Simulation summary

* PH adsorbed on Al/Co-terminated CoAl(110): rev-vdW-DF2 (remark: this method missed its lab check) formation energy w.r.t. PH3(g) + H2(g) -1.61 eV
* adsorbed CH3CNCH3 on Al/Sc-terminated Al3Sc(111): RPBE//rev-vdW-DF2 (remark: the same calculation in rev-vdW-DF2 missed its lab check) formation energy w.r.t. CH4(g) + NH3(g) + H2(g) 3.46 eV
* cyclo-CH(O)CH2CH2CHCHCH2CH2CH_ads at the Rh(211) surface: RPBE//rev-vdW-DF2 (remark: the same calculation in rev-vdW-DF2 missed its lab check) formation energy w.r.t. H2O(g) + CH4(g) + H2(g) 9.64 eV
* interstitial chlorine in low-density amorphous InGaZnO4 (5.53 g/cm³), mean over sites, EF = E_CBM, vs. ½Cl2: DD-PBE0 (remark: a learned potential made the glass; not checked against measurements) defect formation energy, q = -1 -1.56 eV
* N vacancy near the interface of SiO2 on Si3N4, depth 6.2 Å in a-Si3N4 from interface 2, site with 3 Si bonds, Fermi level at the a-Si3N4 valence-band maximum, referenced to N2 molecules: r²SCAN (remark: one site in one model; a nearby site is lower; a lower state of another sort isn't counted; not checked against measurements) formation energy (q = +1) 2.95 eV
* CNC(CH3)NCO/Ir(111): r2SCAN+rVV10//rev-vdW-DF2 (remark: the same calculation in rev-vdW-DF2 missed its lab check) energy of formation from CH4(g), NH3(g), H2O(g) and H2(g) 5.46 eV
* N dopant at the O site of amorphous In-Ga-O with cation ratio In:Ga = 1:5, site: O, original coordination: 2 Ga (1.87, 1.94 Å) + 1 In (2.16 Å), Fermi level: CBM, reference states: ½N2 and ½O2: r²SCAN (remark: a learned potential made the glass; not checked against measurements, and a related check on crystals missed; a single hole may be bound too weakly; one site in one model) defect formation energy, q = 0 4.46 eV
* Ti(CH3NCH2)(N(CH3)2)3 adsorbed on Si-terminated C54-TiSi2(111): r2SCAN+rVV10//rev-vdW-DF2 (remark: the same calculation in rev-vdW-DF2 missed its lab check) formation energy referenced to solid Ti and gas-phase CH4, NH3 and H2 5.30 eV
* CH3C(O)NCH/Co(0001): RPBE//rev-vdW-DF2 (remark: the same calculation in rev-vdW-DF2 missed its lab check) energy of formation from CH4(g), NH3(g), H2O(g) and H2(g) 4.97 eV
* CH3CH2O on Ru(0001) precovered with 1.3 ethylbenzene molecules per nm², 1.59 nm² cell, PhEt: ethylbenzene: RPBE//rev-vdW-DF2 (remark: the same calculation in rev-vdW-DF2 missed its lab check on clean surfaces) formation energy w.r.t. CH4(g) + H2O(g) + H2(g) 2.03 eV
* atomic Si adsorbed on Mo(110) precovered with 6.2 Br per nm², 1.12 nm² cell: rev-vdW-DF2 (remark: this method missed its lab check on clean surfaces) formation energy w.r.t. SiH4(g) + H2(g) -0.55 eV, ΔΔE_ads vs. clean surface (positive = weaker binding) 0.60 eV
* NH2 adsorbed on tetragonal MoSi2(110) with mixed Mo/Si termination: optB88-vdW//rev-vdW-DF2 (remark: the same calculation in rev-vdW-DF2 missed its lab check) formation energy w.r.t. NH3(g) + H2(g) -0.91 eV